## Pd₂InO₄ (space group I4₁/a, No. 88)
r2SCAN meta-GGA results
O 2p electron count per atom (filled states): 4.9
occupied O 2p band center relative to the Fermi level: -3.52 eV

## Pd₂PTe₂ (space group P6₃/mmc, No. 194)
r2SCAN+rVV10 results
P 3p electron count per atom (filled states): 3.5
occupied P 3p band center relative to the Fermi level: -3.78 eV
Pd 4d electron count per atom (filled states): 9.1
occupied Pd 4d band center relative to the Fermi level: -3.83 eV
Te 5s electron count per atom (filled states): 1.9
occupied Te 5s band center relative to the Fermi level: -11.73 eV